Simulation summary

Q: What does DFT-r2SCAN give for Zn5Cu6Ti in Cmmm, #65?
A: The minimum copper–zinc bond distance d_min is 2.48 angstrom and the minimum titanium–copper bond distance d_min is 2.56 angstrom.

Task: estimate the DFT-r2SCAN result for Au2PdSr2Ba2 in C2/m, #12.
Answer: L* 75, CIELAB a* -5, CIELAB b* 25 and C*_ab 25